Computed values

DFT (PBEsol) run on LiBO2 in P21/c finished: formation energy from the elements = -2.45 eV/atom; vs experiment: formation enthalpy -1032.2 kJ/mol (298.15 K)
rVV10 run on 2H-tungsten(IV) telluride, two-dimensional crystal, 1L (remark: doubtful: it includes the strain energy of another functional's geometry) finished: formation energy from the elements = 0.21 eV/atom
DFT (PBEsol) run on TiTaNbC3 in P3m1 finished: formation energy from the elements = -0.77 eV/atom
PET-OMAD-S (machine-learned potential) run on B27 titanium monosilicide finished: formation energy from the elements = -0.86 eV/atom; vs experiment: formation enthalpy -159 kJ/mol, or -0.824 eV/atom
PW91 run on triclinic KLi₄TaO₅ in P1̄ (remark: doubtful: it includes the strain energy of another functional's geometry) finished: formation energy from the elements = -2.31 eV/atom
r2SCAN meta-GGA run on rhombohedral AlGaO₃ in R3c finished: formation energy from the elements = -2.68 eV/atom
DFT (PBEsol) run on AgCu5Sn2 in Pmm2 finished: formation energy from the elements = 0.00 eV/atom
PET-MAD-S 1.6 (machine-learned potential) run on GaAl3PSbAs2 in Amm2 finished: formation energy from the elements = -0.49 eV/atom
DFT (PBEsol) run on monoclinic lanthanum orthotantalate in P2₁/c finished: formation energy from the elements = -3.32 eV/atom
PET-OMAD-S (machine-learned potential) run on monoclinic ordered Al₀.₂₅In₀.₇₅P₀.₂₅As₀.₇₅ in Pm finished: formation energy from the elements = -0.26 eV/atom
DFT (PBEsol) run on Ti2Cr6CN3 in C2 finished: formation energy from the elements = -0.60 eV/atom
DFT (PBEsol) run on hexagonal GaVC₂ in P6₃mc (remark: doubtful) finished: formation energy from the elements = 0.48 eV/atom
SevenNet-l3i5 (machine-learned potential) run on tetragonal MnFeNi₂ in I4̄m2 finished: formation energy from the elements = -0.06 eV/atom
DFT (PBEsol) run on CoCuSn2 in P-3m1 finished: formation energy from the elements = -0.08 eV/atom
DFT (PBE) run on monoclinic BiSb₃Se₂Te₄ in Cm finished: formation energy from the elements = -0.20 eV/atom
MACE-MPA-0+D3(BJ) (machine-learned potential) run on corundum-type diindium trioxide finished: formation energy from the elements = -1.80 eV/atom; vs experiment: formation enthalpy -925.92 kJ/mol (α, 298 K)
PBE+D3(BJ) run on trigonal ordered InSe₀.₅S₀.₅ in P3̄m1 finished: formation energy from the elements = -0.53 eV/atom
DFT (PBEsol) run on high-temperature clinoenstatite (MgSiO3) in C2/c finished: formation energy from the elements = -2.90 eV/atom; vs experiment: MgSiO3 (enstatite, Pbca): formation enthalpy -1548.9 kJ/mol (298 K)
r2SCAN meta-GGA run on monoclinic ordered Sn₀.₃₇₅Si₀.₆₂₅ in Pm finished: formation energy from the elements = 0.16 eV/atom
DFT (PBEsol) run on monoclinic TaWCN in Cm (remark: doubtful: it includes the strain energy of another functional's geometry) finished: formation energy from the elements = -0.69 eV/atom
MACE-MPA-0 (machine-learned potential) run on cubic zinc aluminum sulfide in Fd3̄m finished: formation energy from the elements = -1.03 eV/atom
DFT-LDA run on Pd2Si in P-62m finished: formation energy from the elements = -0.77 eV/atom; vs experiment: formation enthalpy -240 kJ/mol, or -0.828 eV/atom (298 K)
DFT (PBEsol) run on Sc2O3 in P-3m1 finished: formation energy from the elements = -3.55 eV/atom; vs experiment: Sc2O3 (Ia-3): formation enthalpy -1909.9 kJ/mol (298 K)
DFT-LDA run on NbWTe4 in Cm, sheet, 1 layer (remark: doubtful: it includes the strain energy of another functional's geometry) finished: formation energy from the elements = -0.19 eV/atom